Computed values

When the (110) surface of Pt2Pd3Cu (P4/mmm, No. 123) (7.8 Å thick film) is calculated with r2SCAN meta-GGA, the mean distance to the nearest neighbour is 2.634 Å, the distance between the film's outermost nuclei is 5.915 Å and the shortest distance between two atoms is 2.536 Å. When the (010) surface of Mg2Pt3Al (Cmmm, No. 65) (12.3 Å thick film) is calculated with r2SCAN meta-GGA, the mean distance to the nearest neighbour is 2.648 Å, the distance between the film's outermost nuclei is 10.72 Å and the shortest distance between two atoms is 2.540 Å. We ran HSE06 hybrid DFT on the (001) surface of RbZnI3 (C2/m, No. 12) (17.5 Å thick film) and found that its mean distance to the nearest neighbour is 2.836 Å, its distance between the film's outermost nuclei is 14.96 Å and its shortest distance between two atoms is 2.563 Å. When the (010) surface of La3Al3Si (Imm2, No. 44) (4.4 Å thick film) is calculated with r2SCAN meta-GGA, the mean distance to the nearest neighbour is 2.726 Å, the distance between the film's outermost nuclei is 2.624 Å and the shortest distance between two atoms is 2.465 Å. We ran r2SCAN meta-GGA on the (110) surface of La2NiSn4 (Amm2, No. 38) (6.4 Å thick film) and found that its mean distance to the nearest neighbour is 2.773 Å, its distance between the film's outermost nuclei is 5.139 Å and its shortest distance between two atoms is 2.545 Å. We ran GGA-PBEsol on a (001) film of CaMgS2 (around 8 Å in thickness, indices relative to the ordered structure's axes, outermost Mg exchanged for Cu) and found that its mean distance to the nearest neighbour is 2.470 Å, its height between the outermost atoms is 5.445 Å and its distance from a replaced site to the nearest atom of the rest of the film is 2.322 Å. When the (100) surface of HfFe4Ge2 (P42/mnm, No. 136) (10.4 Å thick film) is calculated with r2SCAN meta-GGA, the mean distance to the nearest neighbour is 2.453 Å, the distance between the film's outermost nuclei is 9.890 Å and the shortest distance between two atoms is 2.355 Å. When the (010) surface of In2Ga2STe5 (Cm, No. 8) (6.2 Å thick film) is calculated with HSE06 hybrid DFT, the mean distance to the nearest neighbour is 2.544 Å and the shortest distance between two atoms is 2.369 Å. When the (100) surface of Ba2GaAsP (Pmmn, No. 59) (4.3 Å thick film) is calculated with r2SCAN meta-GGA, the mean distance to the nearest neighbour is 2.645 Å, the distance between the film's outermost nuclei is 2.928 Å and the shortest distance between two atoms is 2.311 Å. When the (100) surface of SmAu2Si2 (I4/mmm, No. 139) (4.3 Å thick film) is calculated with GGA-PBEsol, the mean distance to the nearest neighbour is 2.596 Å, the distance between the film's outermost nuclei is 2.115 Å and the shortest distance between two atoms is 2.437 Å. We ran r2SCAN meta-GGA on the (100) surface of SrCaSi4 (I-4m2) (8.6 Å film) and found that its mean distance to the nearest neighbour is 2.572 Å, its distance between the film's outermost nuclei is 6.614 Å and its shortest distance between two atoms is 2.306 Å. We ran HSE06 hybrid DFT on the (10-10) surface of Pb5CdS6 (P-3m1, No. 164) (7.1 Å thick film) and found that its mean distance to the nearest neighbour is 2.672 Å, its distance between the film's outermost nuclei is 6.458 Å and its shortest distance between two atoms is 2.501 Å.